First-principles data

ωB97X-D3(BJ) run on gaseous Ti(NH2), name: amidotitanium finished: r(Ti-N) = 1.932 Å
B3LYP-D4/C-PCM run on the third transition state in the aqueous cleavage of the Ti-N bond of Ti(OH)3-NHTi(OH)3 (a cluster model of the oxidised surface of a nitride of Ti) by H2O2 (keeping its O-O bond), 3 further explicit waters, etchant at 1 mol/L, a path on which the metal first binds the new group; at this point: Ti-O forms and H transfer finished: internuclear distance of the scissile Ti–N bond to the leaving group = 2.134 Å, abs(ν_imag) = 783 cm-1, forming Ti–O bond distance = 2.029 Å, angle of the bond being formed to the leaving-group bond = 94 degrees
ωB97X-D3(BJ) run on gaseous Ti(NMe2)(OH)3⁻, doublet, anion of: (dimethylamido)trihydroxotitanium finished: r(Ti-N) = 1.982 Å, min. Ti-O distance (centre to ligand) = 1.923 Å, maximum Ti–O distance (central atom to ligand) = 1.951 Å, narrowest N–Ti–O angle = 101 degrees, maximum N–Ti–O valence angle = 110 degrees, min ∠O-Ti-O = 110 degrees
ωB97X-D3(BJ) run on gaseous Ti(NMe2)(OH)3⁺, doublet, cation of: (dimethylamido)trihydroxotitanium finished: r(Ti-N) = 2.081 Å, r(Ti-O) (center to ligand) = 1.752 Å, narrowest N–Ti–O angle = 103 degrees, maximum N–Ti–O valence angle = 105 degrees, min ∠O-Ti-O = 114 degrees, largest oxygen–titanium–oxygen bond angle = 115 degrees
B3LYP-D4/C-PCM run on second transition state in the aqueous cleavage of the Ti-N bond of Ti(NH2)3-NHTi(NH2)3 (a cluster model of a nitrogen-rich nitride of Ti) by HF with H3O⁺, 3 further explicit waters, etchant at 1 mol/L, its parts already together, a path on which the metal first binds the new group; at this point: 2 H transfers finished: internuclear distance of the scissile Ti–N bond to the leaving group = 2.145 Å, abs(ν_imag) = 944 cm-1
ωB97X-D3(BJ) run on gas-phase reaction of TiF₄ with HN(CH₃)₂ to form Ti(N(CH₃)₂)F₃ by proton transfer and HF elimination finished: interatomic distance R(Ti-N) of the newly created bond in the first product = 1.83 Å, Mayer bond order of the first product's new titanium–nitrogen bond = 1.12, q_Ti (Hirshfeld, product 1) = 0.70 e, new H–F bond length in the second product = 0.93 Å, MBO(H–F) for the new bond in the second product = 0.97
B3LYP-D4/C-PCM run on second intermediate in the aqueous cleavage of the Ti-N bond of Ti(OH)3-NHTi(OH)3 (a cluster model of the oxidised surface of a nitride of Ti) by Cl⁻, 3 further explicit waters, etchant at 1 mol/L, a path on which the metal first binds the new group; at this point: with the bond whole and a new group other than water on the metal finished: internuclear distance of the scissile Ti–N bond to the leaving group = 2.136 Å, Ti–Cl bond distance (new bond) = 2.398 Å, ∠(new ligand–central atom–leaving group) = 142 degrees
B3LYP-D4/C-PCM run on first transition state in the aqueous cleavage of the Ti-N bond of Ti(OH)3-NH2 (a cluster model of the oxidised surface of a nitride of Ti) by H3PO4, 3 further explicit waters, etchant at 1 mol/L, a path on which the metal first binds the new group; at this point: Ti-O forms finished: internuclear distance of the scissile Ti–N bond to the leaving group = 2.155 Å, abs(ν_imag) = 70 cm-1, forming Ti–O bond distance = 3.192 Å, angle of the bond being formed to the leaving-group bond = 62 degrees
B3LYP-D4/C-PCM run on first transition state in the aqueous cleavage of the Ti-N bond of Ti(NH2)3-NHTi(NH2)3 (a cluster model of a nitrogen-rich nitride of Ti) by HF with H3O⁺, 3 further explicit waters, etchant at 1 mol/L, its parts already together, a path on which the metal first binds the new group; at this point: Ti-F forms finished: internuclear distance of the scissile Ti–N bond to the leaving group = 2.091 Å, abs(ν_imag) = 82 cm-1, forming Ti–F bond distance = 3.041 Å, angle of the bond being formed to the leaving-group bond = 90 degrees
B3LYP-D4/C-PCM run on second transition state in the aqueous cleavage of the Ti-N bond of Ti(OH)3-NH2 (a cluster model of the oxidised surface of a nitride of Ti) by HF2⁻, 3 further explicit waters, etchant at 1 mol/L, a path on which the metal first binds the new group; at this point: Ti-F forms finished: internuclear distance of the scissile Ti–N bond to the leaving group = 2.178 Å, abs(ν_imag) = 84 cm-1, forming Ti–F bond distance = 3.044 Å, angle of the bond being formed to the leaving-group bond = 62 degrees
ωB97X-D3(BJ) run on gas-phase ligand exchange Ti(N(CH3)2)3Cp + AlH3 → TiH(N(CH3)2)2Cp + AlH2(N(CH3)2) finished: Ti–N bond distance (reacting bond, first reactant) = 1.91 Å, Mayer bond order of the reacting Ti-N bond in the first reactant = 1.00, Ti partial charge in the first reactant (Hirshfeld scheme) = 0.44 e, length of the reacting Al–H bond in the second reactant = 1.59 Å, MBO(Al–H) for the reacting bond in the second reactant = 0.95, Hirshfeld charge of the aluminum atom in the second reactant = 0.49 e
ωB97X-D3(BJ) run on gas-phase reaction Ti(N(CH3)2)4 + C6H5OH → Ti(OC6H5)(N(CH3)2)3 + HN(CH3)2, second reactant: a molecular model of a phenolic hydroxyl; surface modeled: an oxidised carbon mask, or a resist finished: Ti–N bond distance (reacting bond, first reactant) = 1.90 Å, Mayer bond order of the reacting Ti-N bond in the first reactant = 0.96, Ti partial charge in the first reactant (Hirshfeld scheme) = 0.51 e, length of the reacting H–O bond in the second reactant = 0.96 Å, MBO(H–O) for the reacting bond in the second reactant = 0.96
ωB97X-D3(BJ) run on reactant complex of the gas-phase reaction Ti(N(CH3)2)4 + Si(OH)(NH2)3 → Ti(OSi(NH2)3)(N(CH3)2)3 + HN(CH3)2, singlet; second reactant: a molecular model of a silanol on nitride; surface modeled: silicon nitride finished: Ti–N separation for the bond that undergoes scission in the reaction = 1.94 Å, Ti-N Mayer bond order (bond broken by the reaction) = 0.77, H–O separation for the bond that undergoes scission in the reaction = 0.98 Å, H-O Mayer bond order (bond broken by the reaction) = 0.86, separation of the titanium and oxygen atoms between which the reaction forms a bond = 3.90 Å, Ti-O Mayer bond order (bond formed by the reaction) = 0.02